Computed values

According to transition-state theory on HSE06-D3(BJ)//r2SCAN+rVV10, tetrakis(dimethylamido)hafnium adsorbed on a full inhibitor layer of butanoic acid (bound by nPrCOOH + OH* → C4H7O2* + H2O; 5.0 per nm²), less one molecule per cell, on amorphous HfO₂ surface bearing 6.7 OH groups per nm² (lateral cell area: 1.19 nm²) (remark: not checked against measurements; one patch of a glass that a learned potential made; with estimated vibrations) has an Arrhenius activation energy of molecular desorption at 250 °C of 0.78 eV, a lg(k_des/s⁻¹), molecular desorption, T = 150 °C of 9.8, a lg(k_des/s⁻¹), molecular desorption, T = 250 °C of 11.6 and a lg(k_des/s⁻¹), molecular desorption, T = 350 °C of 12.8.